Calculated properties

Crystal, Symmetry, Functional, Remark, Calculated onset–gap separation (E_onset − E_gap) [eV], "E_onset (direct absorption, α = 10/μm) [eV]", Direct absorption coefficient at 589 nm [per μm], Ideal PCE at 0.5 μm absorber thickness (direct transitions only) [%]
HgCdS2, Pnma, r²SCAN+rVV10 shifted to the HSE06 gap, -, 0.47, 2.58, 6.9, 19.5
TbBi2O4Cl, P4/mmm, r²SCAN shifted to the HSE06 gap, 4f levels left out, 0.53, 4.62, 0.00, 4.6
CsAgCrCl6, C2, r²SCAN+U+rVV10 shifted to the HSE06 gap, -, 0.05, 2.25, 1.6, 21.8
Ag2SnSe3, Cmc21, r²SCAN+rVV10 shifted to the HSE06 gap, -, 0.02, 1.71, 16, 22.7